First-principles data

r²SCAN gives Co1 Pd1 Ta1 [Cmcm] an interband ε2 at 3 eV of 23 and an interband ε2 at 5 eV of 12. r2SCAN+rVV10 predicts that Ag2 Ge1 Hg1 Te4 [I-42m] has an interband ε2 at 3 eV of 7.8 and an interband ε2 at 5 eV of 9.2.